Relaxed structures from a DFT study of an Al vacancy near the interface of SiO2 on the polar faces of Al0.25Ga0.75N

They can include metastable forms and reference structures, such as a clean host or a free molecule. Learned potentials proposed many of the starting structures, and made any amorphous part.

A periodic cell (Al19Ga59H6N75O73Si33, charge -3), relaxed in r2SCAN:
265
Lattice="11.4786 0 0 -0.4415 11.4701 0 0.8757 -0.6175 24.9292" pbc="T T T"
N 2.273 8.867 0.439
N 8.53 7.192 0.492
N 4.612 11.158 0.573
N 9.426 4.17 0.669
N 6.347 4.783 0.68
N 3.098 5.654 0.673
N 0.155 6.458 0.711
N 7.817 10.389 0.794
N 1.871 0.41 0.871
N 10.371 1.144 0.939
N 7.226 1.875 0.898
N 1.026 3.367 0.89
N 5.462 8.119 0.913
N 10.751 9.581 0.855
N 4.129 2.714 0.986
Ga 7.979 5.401 1.241
Ga 10.302 7.706 1.234
Ga 4.04 9.415 1.154
Ga 3.737 0.895 1.329
Ga 11.165 4.701 1.329
Ga 1.96 6.996 1.269
Ga 7.314 8.578 1.25
Al 1.046 10.063 1.307
Ga 6.791 0.087 1.358
Ga 8.996 2.421 1.392
Al 9.488 10.877 1.446
Al 0.588 1.655 1.478
Ga 5.911 3.224 1.511
Ga 2.808 4.019 1.454
Al 5.37 7.841 2.998
N 4.053 9.246 3.146
N 10.265 7.713 3.226
N 7.186 8.477 3.189
N 1.087 9.975 3.224
N 6.765 0.06 3.312
N 3.719 0.842 3.308
N 0.612 1.624 3.345
N 11.161 4.682 3.296
N 8.03 5.437 3.251
N 1.956 7.005 3.278
N 9.424 10.784 3.32
N 8.966 2.398 3.356
N 5.905 3.183 3.441
N 2.789 3.976 3.402
N 4.986 6.181 3.538
Ga 1.946 0.318 3.881
Ga 10.303 1.114 3.927
Ga 4.119 2.655 3.945
Ga 1.024 3.43 3.943
Ga 9.375 4.212 3.914
Al 6.285 4.988 3.906
Al 3.281 5.744 3.907
Ga 0.163 6.476 3.865
Ga 8.476 7.209 3.876
Al 2.393 8.736 3.877
Ga 10.766 9.488 3.859
Ga 7.627 10.225 3.914
Ga 4.564 10.97 3.907
Ga 7.194 1.859 3.956
N 1.927 0.329 5.84
N 6.346 4.926 5.844
N 3.182 5.728 5.85
N 2.393 8.729 5.825
N 10.761 9.503 5.822
N 10.305 1.098 5.875
N 7.185 1.811 5.913
N 4.105 2.634 5.909
N 0.977 3.426 5.893
N 9.437 4.2 5.883
N 0.171 6.441 5.869
N 8.514 7.234 5.85
N 7.618 10.291 5.882
N 4.583 10.998 5.893
N 5.412 8.046 5.968
Ga 5.011 6.264 6.342
Ga 8.966 2.389 6.442
Ga 2.769 3.948 6.449
Al 11.172 4.684 6.445
Al 1.917 6.969 6.421
Ga 10.283 7.725 6.439
Ga 1.05 10.012 6.435
Ga 9.411 10.766 6.434
Al 6.754 0.061 6.469
Ga 3.697 0.828 6.466
Ga 0.602 1.612 6.457
Ga 5.894 3.172 6.48
Ga 8.067 5.453 6.507
Ga 7.14 8.48 6.487
Al 4.148 9.231 6.455
N 11.172 4.651 8.345
N 6.75 0.091 8.385
N 3.658 0.874 8.449
N 0.634 1.567 8.419
N 8.966 2.374 8.38
N 2.796 3.898 8.405
N 1.915 6.952 8.351
N 10.265 7.755 8.407
N 4.148 9.242 8.405
N 1.046 10.082 8.422
N 9.424 10.761 8.392
N 5.858 3.204 8.46
N 8.034 5.432 8.486
N 5.055 6.216 8.517
N 7.15 8.471 8.503
Al 4.109 2.665 8.933
Ga 0.102 6.449 8.924
Ga 2.367 8.756 8.905
Al 1.937 0.355 9.018
Ga 10.297 1.096 8.955
Ga 7.197 1.893 9.012
Ga 1.025 3.38 9.025
Ga 9.403 4.154 9.013
Ga 3.29 5.668 8.999
Ga 10.76 9.518 9.04
Ga 7.643 10.264 8.994
Ga 4.551 11.03 9.018
Al 6.305 4.942 9.114
Ga 8.505 7.226 9.106
Al 5.413 7.981 9.085
N 4.077 2.706 10.787
N 10.291 1.11 10.876
N 9.426 4.087 10.94
N 0.138 6.471 10.862
N 2.343 8.674 10.856
N 7.676 10.283 10.93
N 1.962 0.367 10.984
N 7.251 1.898 10.977
N 0.984 3.292 10.986
N 3.194 5.7 11.027
N 4.524 11.01 11.031
N 6.312 4.913 11.107
Al 1.868 6.932 11.127
N 8.531 7.226 11.065
N 10.807 9.557 11.06
N 5.334 8.066 11.15
Ga 3.77 0.968 11.437
Ga 6.78 0.106 11.529
Ga 11.193 4.659 11.508
Ga 1.151 10.026 11.525
Ga 9.422 10.816 11.475
Al 0.537 1.528 11.552
Al 9.01 2.354 11.554
Ga 5.818 3.069 11.574
Al 3.936 9.312 11.644
Ga 2.741 3.878 11.652
Ga 8.152 5.391 11.661
Ga 10.324 7.722 11.734
Ga 7.202 8.525 11.678
Ga 4.968 6.205 11.776
O 5.12 2.008 13.055
O 2.701 9.715 13.114
O 11.711 0.956 13.182
H 2.782 3.746 13.173
H 10.558 7.849 13.245
O 6.951 -0.066 13.306
O 9.302 2.12 13.255
O 11.387 5.116 13.259
O 8.69 5.246 13.39
O 7.524 8.907 13.457
O 4.992 6.042 13.625
O 9.09 11.028 13.792
Si 10.292 1.069 13.96
Si 7.51 10.401 14.044
Si 10.086 5.229 14.182
Si 5.24 2.284 14.652
O 3.308 7.705 14.688
Si 3.02 9.283 14.684
O 6.404 3.436 14.8
O 4.387 10.083 14.932
Si 4.163 6.352 14.965
O 3.761 2.712 15.166
O 10.169 4.007 15.238
O 3.01 5.229 15.239
O 10.108 6.547 15.171
O 10.637 1.461 15.495
O 5.654 1.036 15.589
O 6.928 10.46 15.57
O 1.174 3.231 15.684
Si 2.71 3.747 15.819
O 1.882 9.551 15.808
O 7.771 5.589 15.912
Si 5.394 10.929 15.869
Si 11.085 2.951 16.008
Si 7.148 4.074 16.093
O 5.073 6.553 16.338
Si 8.967 6.671 16.29
O 8.649 8.268 16.517
O 10.923 9.671 16.645
O 8.166 3.003 16.751
O 5.961 4.256 17.189
Si 0.973 9.395 17.158
O 2.993 3.796 17.387
Si 9.476 9.402 17.351
O 4.918 10.566 17.363
O 10.654 3.058 17.582
O 8.611 10.753 17.63
Si 5.606 5.757 17.683
O 9.489 6.187 17.745
O 1.064 7.933 17.899
Si 9.099 2.969 18.089
O 1.456 10.537 18.221
O 6.938 6.288 18.495
O 4.398 5.639 18.736
Si 3.137 4.611 18.755
O 9.876 8.914 18.843
Si 5.382 -0.455 18.919
O 8.91 1.59 18.886
O 1.831 5.545 18.948
Si 8.452 5.794 18.933
Si 8.484 0.043 18.974
O 4.485 0.89 19.087
O 8.608 4.178 19.064
O 6.909 -0.046 19.179
Si 1.383 7.068 19.272
Si 1.705 -0.377 19.754
O 3.395 3.425 19.8
O 4.464 9.723 19.79
O 2.111 1.174 19.948
O 2.619 7.821 19.977
Si 3.598 1.848 20.083
O 11.199 10.88 20.137
Si 9.973 9.841 20.187
O 8.918 6.526 20.279
O 11.578 6.879 20.255
O 8.669 10.774 20.269
Si 3.288 9.092 20.734
O 2.157 10.252 20.793
Si 10.204 7.121 21.082
O 10.097 8.722 21.313
O 4.367 1.871 21.478
O 5.735 -0.295 22.107
O 3.659 8.607 22.228
Si 5.263 1.157 22.614
O 10.093 6.454 22.559
O 2.813 4.813 23.138
O 5.356 4.182 23.235
O 6.48 1.925 23.324
O 8.821 4.141 23.276
O 11.518 4.303 23.275
O 1.525 7.355 23.253
O 10.23 1.95 23.354
O 6.147 8.611 23.357
O 8.222 -0.572 23.464
O 1.555 0.884 23.485
O 7.4 6.289 23.549
O 8.806 8.346 23.544
Ga 6.035 10.374 23.549
O 10.36 10.396 23.55
Si 2.708 8.382 23.568
O 2.066 9.897 23.613
O 4.117 0.717 23.743
Ga 1.267 5.57 23.695
O 4.712 6.619 23.689
Si 8.966 6.749 23.709
Si 10.222 3.503 23.777
Ga 7.039 3.746 23.781
Ga 11.289 0.629 23.9
Si 4.21 5.064 23.901
Si 2.727 -0.035 24.043
Si 8.895 9.887 23.956
Si 6.152 7.22 24.111
H 8.035 1.276 24.804
H 1.954 2.743 24.796
H 11.58 9.046 24.762
H 5.09 2.164 24.903

A periodic cell (Al19Ga59H6N75O73Si33, charge -3), relaxed in r2SCAN:
265
Lattice="11.4786 0 0 -0.4415 11.4701 0 0.8757 -0.6175 24.9292" pbc="T T T"
N 2.243 8.839 0.4
N 8.481 7.18 0.468
N 4.607 11.086 0.539
N 9.376 4.157 0.66
N 6.226 4.897 0.698
N 3.259 5.722 0.673
N 0.133 6.447 0.693
N 5.394 7.94 0.661
N 10.722 9.57 0.844
N 7.754 10.354 0.781
N 1.853 0.401 0.865
N 10.348 1.134 0.927
N 7.195 1.913 0.861
N 1.013 3.392 0.853
N 4.107 2.707 0.963
Ga 7.998 5.419 1.247
Ga 4.07 9.313 1.237
Ga 6.763 0.086 1.348
Ga 3.732 0.846 1.334
Ga 11.127 4.699 1.335
Ga 1.907 7.035 1.26
Ga 10.255 7.714 1.253
Ga 7.174 8.525 1.35
Al 1.028 10.051 1.319
Ga 8.98 2.397 1.405
Ga 2.771 4.001 1.448
Al 4.992 6.183 1.414
Al 9.438 10.851 1.448
Al 0.571 1.653 1.468
Ga 5.885 3.198 1.514
N 3.858 9.428 3.083
N 8.008 5.431 3.227
N 4.919 5.956 3.191
N 1.946 7.008 3.241
N 10.28 7.69 3.221
N 7.345 8.533 3.18
N 1.001 9.983 3.224
N 6.741 0.079 3.291
N 3.687 0.904 3.297
N 0.593 1.639 3.327
N 8.947 2.404 3.348
N 11.132 4.682 3.281
N 9.408 10.825 3.312
N 5.905 3.169 3.422
N 2.733 3.993 3.375
Al 2.365 8.769 3.844
Ga 10.706 9.492 3.846
Ga 1.929 0.315 3.858
Ga 10.292 1.121 3.916
Ga 4.092 2.687 3.927
Ga 0.991 3.43 3.937
Ga 9.349 4.215 3.91
Al 6.26 4.989 3.895
Al 3.276 5.761 3.885
Ga 0.16 6.476 3.857
Ga 8.452 7.227 3.861
Ga 7.602 10.225 3.89
Ga 4.528 10.974 3.872
Ga 7.177 1.844 3.954
N 1.899 0.336 5.827
N 6.299 4.949 5.817
N 3.189 5.744 5.815
N 8.493 7.226 5.838
N 2.356 8.732 5.805
N 10.719 9.505 5.814
N 10.277 1.113 5.862
N 7.157 1.824 5.907
N 4.078 2.653 5.89
N 0.954 3.44 5.882
N 9.407 4.208 5.871
N 0.16 6.439 5.854
N 7.581 10.304 5.868
N 4.555 11.006 5.875
N 5.373 8.013 6.042
Ga 3.675 0.836 6.437
Ga 0.573 1.622 6.435
Ga 8.938 2.397 6.433
Ga 2.748 3.965 6.433
Al 11.145 4.693 6.435
Ga 4.986 6.26 6.442
Al 1.905 6.978 6.4
Ga 10.256 7.721 6.415
Ga 7.111 8.481 6.441
Al 4.118 9.231 6.417
Ga 1.014 10.012 6.403
Ga 9.369 10.776 6.407
Al 6.72 0.066 6.451
Ga 5.866 3.183 6.466
Ga 8.033 5.462 6.493
N 11.141 4.661 8.335
N 1.894 6.952 8.334
N 6.714 0.101 8.368
N 3.627 0.889 8.433
N 0.595 1.585 8.393
N 8.934 2.387 8.369
N 5.829 3.213 8.45
N 2.771 3.911 8.395
N 10.232 7.745 8.382
N 4.108 9.251 8.388
N 1.004 10.081 8.406
N 9.379 10.778 8.364
N 7.996 5.431 8.472
N 5.021 6.204 8.538
N 7.128 8.476 8.484
Ga 10.26 1.105 8.934
Al 4.082 2.677 8.926
Ga 0.079 6.459 8.91
Ga 2.34 8.758 8.885
Al 1.895 0.367 8.951
Ga 7.166 1.896 9.001
Ga 0.996 3.393 9.007
Ga 9.372 4.165 9.005
Ga 3.25 5.674 9.022
Ga 10.694 9.518 8.979
Ga 7.603 10.269 8.97
Ga 4.521 11.028 8.992
Al 6.282 4.939 9.13
Ga 8.47 7.228 9.087
Al 5.387 7.994 9.054
N 4.052 2.703 10.793
N 11.587 6.484 10.847
N 1.899 0.372 10.918
N 10.257 1.12 10.856
N 9.4 4.098 10.934
N 2.3 8.694 10.856
N 7.628 10.294 10.906
N 7.226 1.902 10.961
N 0.963 3.308 10.967
N 3.161 5.712 11.046
N 8.496 7.223 11.048
N 10.716 9.553 10.995
N 4.487 11.006 11.009
N 6.29 4.917 11.116
N 5.308 8.068 11.121
Al 1.831 6.947 11.155
Ga 3.705 0.939 11.324
Ga 1.04 10.032 11.324
Ga 6.737 0.116 11.518
Al 0.501 1.549 11.514
Al 8.98 2.363 11.54
Ga 11.168 4.672 11.495
Ga 9.365 10.832 11.461
Ga 5.802 3.073 11.589
Ga 7.171 8.531 11.65
Ga 2.714 3.879 11.663
Ga 8.132 5.399 11.676
Ga 10.278 7.726 11.712
Al 3.918 9.302 11.671
Ga 4.951 6.223 11.775
O 5.216 2.089 13.096
O 11.711 1 13.151
O 9.287 2.144 13.244
H 2.761 3.727 13.184
O 11.402 5.137 13.242
H 10.534 7.873 13.218
O 2.919 9.558 13.182
O 6.923 -0.094 13.291
O 8.712 5.273 13.4
O 7.542 8.907 13.427
O 4.997 6.122 13.627
O 9.095 11.049 13.713
Si 10.294 1.094 13.927
Si 7.522 10.401 14.008
Si 10.113 5.245 14.186
Si 5.323 2.313 14.688
Si 3.126 9.26 14.775
O 6.452 3.491 14.882
Si 4.24 6.331 15.028
O 3.385 7.695 14.976
O 4.439 10.116 15.093
O 3.825 2.673 15.21
O 10.228 4.015 15.236
O 3.093 5.189 15.249
O 10.15 6.557 15.186
O 10.654 1.464 15.467
O 5.781 1.072 15.616
O 7.021 10.479 15.558
O 1.234 3.207 15.68
Si 2.771 3.718 15.835
O 1.888 9.588 15.793
Si 5.507 10.971 15.929
Si 11.139 2.941 15.991
O 7.861 5.559 15.992
Si 7.233 4.049 16.178
Si 9.038 6.67 16.334
O 5.209 6.448 16.367
O 8.687 8.26 16.562
O 10.927 9.712 16.682
O 8.261 2.959 16.79
Si 0.995 9.435 17.149
O 6.089 4.198 17.326
O 3.045 3.79 17.408
Si 9.49 9.41 17.399
O 5.125 10.644 17.454
O 10.746 3.039 17.576
Si 5.709 5.713 17.748
O 8.589 10.733 17.713
O 9.588 6.204 17.787
O 1.087 7.979 17.91
Si 9.206 2.947 18.119
O 1.493 10.581 18.206
O 7.029 6.272 18.56
Si 3.189 4.635 18.757
O 4.47 5.636 18.771
O 9.042 1.582 18.947
O 1.897 5.592 18.918
O 9.913 8.913 18.883
Si 5.473 -0.391 19.005
Si 8.553 5.786 18.968
Si 8.539 0.058 19.069
O 4.528 0.928 19.133
O 8.728 4.17 19.086
Si 1.436 7.105 19.265
O 6.971 0.065 19.352
Si 1.739 -0.337 19.734
O 3.413 3.468 19.834
O 4.525 9.763 19.825
O 2.127 1.219 19.93
O 2.669 7.867 19.969
Si 3.61 1.887 20.096
O 11.24 10.901 20.134
Si 10.037 9.838 20.223
O 9.006 6.515 20.321
O 11.658 6.867 20.278
O 8.727 10.76 20.347
Si 3.322 9.141 20.737
O 2.201 10.309 20.778
Si 10.292 7.122 21.112
O 10.213 8.722 21.345
O 4.342 1.911 21.517
O 5.737 -0.264 22.091
O 3.631 8.66 22.247
Si 5.235 1.159 22.622
O 10.15 6.461 22.599
O 6.161 8.636 23.117
O 5.328 4.165 23.202
O 1.517 7.325 23.186
O 10.209 1.919 23.341
O 8.768 4.074 23.308
O 11.477 4.271 23.261
O 2.743 4.742 23.271
O 6.45 1.931 23.356
O 7.417 6.276 23.372
O 8.196 -0.558 23.466
O 1.537 0.894 23.493
O 4.699 6.598 23.488
O 8.77 8.355 23.496
Ga 6.012 10.368 23.533
Si 2.653 8.391 23.557
O 1.981 9.891 23.608
O 10.327 10.379 23.559
O 4.098 0.684 23.739
Ga 7.007 3.727 23.731
Ga 1.176 5.581 23.685
Si 8.963 6.775 23.689
Si 10.193 3.462 23.775
Si 4.194 5.08 23.821
Si 6.151 7.245 23.836
Ga 11.272 0.604 23.896
Si 2.696 -0.049 24.044
Si 8.854 9.882 23.962
H 8.028 1.271 24.766
H 1.92 2.757 24.758
H 11.542 9.04 24.753
H 5.066 2.142 24.881

A periodic cell (Al19Ga59H6N75O73Si33, charge -2, net moment 1 μB), relaxed in r2SCAN:
265
Lattice="11.4786 0 0 -0.4415 11.4701 0 0.8757 -0.6175 24.9292" pbc="T T T"
N 2.276 8.834 0.411
N 8.5 7.172 0.467
N 4.63 11.08 0.547
N 9.398 4.15 0.669
N 6.246 4.889 0.704
N 3.278 5.712 0.682
N 0.155 6.439 0.703
N 5.413 7.933 0.673
N 10.746 9.561 0.848
N 7.782 10.35 0.794
N 1.88 0.401 0.864
N 10.373 1.127 0.927
N 7.22 1.905 0.866
N 1.035 3.386 0.855
N 4.134 2.701 0.96
Ga 4.093 9.302 1.148
Ga 3.753 0.849 1.316
Ga 11.148 4.69 1.343
Ga 8.02 5.41 1.253
Ga 1.924 7.017 1.269
Ga 10.278 7.704 1.256
Ga 7.213 8.52 1.347
Al 1.046 10.051 1.299
Ga 6.795 0.081 1.352
Ga 9.008 2.389 1.411
Ga 2.792 3.986 1.449
Al 5.011 6.165 1.416
Al 0.594 1.648 1.468
Ga 5.912 3.19 1.518
Al 9.469 10.848 1.451
N 3.874 9.444 3.08
N 8.033 5.431 3.235
N 4.939 5.97 3.2
N 10.305 7.69 3.227
N 7.355 8.537 3.186
N 1.084 9.973 3.211
N 6.785 0.075 3.299
N 3.725 0.861 3.289
N 0.626 1.628 3.328
N 11.161 4.672 3.289
N 1.973 6.99 3.253
N 9.46 10.815 3.317
N 8.981 2.396 3.354
N 5.931 3.166 3.425
N 2.766 3.966 3.377
Ga 1.953 0.316 3.877
Ga 10.327 1.116 3.936
Ga 4.126 2.67 3.939
Ga 9.375 4.211 3.924
Al 6.287 4.992 3.907
Al 3.299 5.734 3.901
Ga 0.173 6.461 3.877
Ga 8.473 7.227 3.878
Al 2.349 8.719 3.902
Ga 10.752 9.482 3.86
Ga 7.655 10.224 3.91
Ga 4.597 11.028 3.927
Ga 7.217 1.852 3.97
Ga 1.018 3.418 3.952
N 1.935 0.33 5.831
N 6.328 4.951 5.823
N 3.218 5.736 5.822
N 2.39 8.726 5.821
N 10.765 9.502 5.818
N 10.316 1.105 5.878
N 7.191 1.821 5.915
N 4.111 2.641 5.892
N 0.984 3.43 5.891
N 9.438 4.204 5.88
N 0.188 6.435 5.864
N 8.525 7.23 5.851
N 7.623 10.303 5.882
N 4.592 11.003 5.891
N 5.397 8.023 6.017
Ga 2.778 3.955 6.448
Al 1.933 6.965 6.426
Ga 10.29 7.725 6.444
Ga 1.049 10.016 6.444
Ga 9.416 10.768 6.44
Al 6.765 0.066 6.481
Ga 3.701 0.834 6.471
Ga 0.612 1.612 6.468
Ga 8.976 2.391 6.453
Ga 5.899 3.183 6.479
Al 11.176 4.686 6.453
Ga 8.066 5.461 6.508
Ga 5.015 6.265 6.456
Ga 7.139 8.482 6.462
Al 4.15 9.231 6.46
N 11.178 4.655 8.347
N 1.927 6.951 8.343
N 6.755 0.097 8.389
N 3.664 0.883 8.443
N 0.644 1.57 8.422
N 8.973 2.378 8.383
N 2.803 3.906 8.399
N 10.276 7.757 8.408
N 4.146 9.253 8.409
N 1.054 10.086 8.423
N 9.433 10.764 8.393
N 5.864 3.212 8.453
N 8.033 5.433 8.481
N 5.055 6.212 8.536
N 7.156 8.475 8.494
Al 4.114 2.671 8.937
Ga 0.113 6.453 8.932
Ga 2.37 8.756 8.917
Al 1.947 0.359 9.03
Ga 10.304 1.097 8.964
Ga 7.203 1.897 9.018
Ga 1.03 3.383 9.03
Ga 9.408 4.16 9.018
Ga 3.283 5.67 9.028
Ga 10.767 9.523 9.05
Ga 7.65 10.265 8.996
Ga 4.554 11.039 9.028
Al 6.315 4.941 9.133
Ga 8.51 7.233 9.103
Al 5.42 7.996 9.086
N 4.083 2.716 10.786
N 10.298 1.114 10.88
N 9.432 4.093 10.94
N 0.145 6.475 10.866
N 2.347 8.676 10.864
N 7.684 10.288 10.929
N 1.975 0.374 10.992
N 7.255 1.905 10.979
N 0.991 3.297 10.987
N 3.196 5.706 11.038
N 4.53 11.019 11.033
N 6.318 4.918 11.113
N 8.537 7.231 11.061
N 5.339 8.071 11.147
N 10.816 9.564 11.066
Al 1.87 6.938 11.163
Ga 6.789 0.109 11.53
Ga 3.784 0.981 11.464
Ga 11.198 4.663 11.513
Ga 1.161 10.035 11.544
Ga 9.428 10.821 11.491
Al 0.545 1.532 11.557
Al 9.017 2.359 11.558
Ga 5.822 3.074 11.578
Al 3.943 9.32 11.644
Ga 2.745 3.88 11.66
Ga 8.16 5.398 11.665
Ga 10.328 7.728 11.737
Ga 7.209 8.53 11.677
Ga 4.975 6.213 11.784
O 5.107 1.998 13.05
O 2.698 9.731 13.114
O 11.717 0.958 13.185
H 2.785 3.747 13.18
H 10.561 7.85 13.249
O 6.954 -0.062 13.306
O 9.308 2.125 13.258
O 11.396 5.119 13.262
O 8.698 5.251 13.391
O 7.527 8.911 13.456
O 4.992 6.045 13.629
O 9.094 11.031 13.783
Si 10.297 1.072 13.962
Si 7.513 10.404 14.044
Si 10.093 5.232 14.186
Si 5.235 2.28 14.649
O 3.292 7.704 14.673
Si 3.019 9.286 14.681
O 6.404 3.429 14.791
O 4.396 10.068 14.932
Si 4.159 6.359 14.966
O 3.759 2.713 15.163
O 10.169 4.008 15.24
O 10.114 6.55 15.175
O 3.013 5.231 15.252
O 10.638 1.461 15.499
O 5.648 1.032 15.583
O 6.931 10.463 15.571
O 1.174 3.234 15.688
Si 2.71 3.746 15.822
O 1.885 9.561 15.808
O 7.771 5.59 15.91
Si 5.394 10.926 15.865
Si 11.085 2.952 16.011
Si 7.146 4.075 16.084
O 5.07 6.572 16.337
Si 8.968 6.671 16.289
O 8.647 8.268 16.518
O 10.92 9.675 16.642
O 8.159 3.005 16.752
O 5.954 4.265 17.174
Si 0.97 9.406 17.152
Si 9.474 9.403 17.348
O 2.996 3.782 17.393
O 4.912 10.576 17.361
O 10.65 3.059 17.584
O 8.61 10.752 17.633
Si 5.607 5.766 17.673
O 9.489 6.188 17.747
O 1.067 7.944 17.896
Si 9.095 2.969 18.088
O 1.447 10.548 18.22
O 6.936 6.289 18.496
Si 3.14 4.617 18.746
O 4.4 5.643 18.731
O 9.88 8.916 18.842
Si 5.38 -0.443 18.914
O 8.907 1.592 18.891
O 1.835 5.552 18.941
Si 8.45 5.792 18.929
Si 8.481 0.044 18.973
O 4.487 0.904 19.101
O 8.604 4.177 19.068
O 6.906 -0.041 19.181
Si 1.383 7.074 19.26
Si 1.691 -0.361 19.747
O 3.394 3.445 19.814
O 4.454 9.738 19.788
O 2.102 1.19 19.946
O 2.611 7.827 19.984
Si 3.588 1.863 20.079
O 11.189 10.892 20.144
O 11.582 6.876 20.25
Si 9.969 9.843 20.183
O 8.917 6.519 20.283
O 8.661 10.771 20.271
Si 3.272 9.112 20.719
O 2.144 10.272 20.793
Si 10.207 7.124 21.067
O 10.1 8.723 21.311
O 4.342 1.889 21.493
O 5.766 -0.267 22.072
O 3.631 8.646 22.229
Si 5.247 1.153 22.597
O 10.112 6.455 22.557
O 6.149 8.635 23.144
O 5.343 4.162 23.208
O 1.53 7.317 23.212
O 6.456 1.924 23.347
O 8.781 4.07 23.325
O 11.479 4.28 23.266
O 2.755 4.726 23.284
O 10.226 1.913 23.352
O 7.417 6.263 23.381
O 8.224 -0.561 23.48
O 1.557 0.885 23.492
O 4.701 6.595 23.503
O 8.761 8.343 23.522
Si 2.675 8.38 23.546
Ga 6.04 10.378 23.513
O 2.004 9.877 23.631
O 10.353 10.36 23.569
O 4.125 0.666 23.731
Ga 7.021 3.714 23.729
Ga 1.192 5.571 23.689
Si 8.968 6.761 23.683
Si 10.208 3.456 23.782
Si 4.205 5.069 23.827
Si 6.16 7.233 23.836
Ga 11.291 0.593 23.892
Si 2.718 -0.054 24.039
Si 8.878 9.872 23.97
H 8.059 1.265 24.77
H 1.941 2.753 24.76
H 11.563 9.031 24.757
H 5.098 2.135 24.877
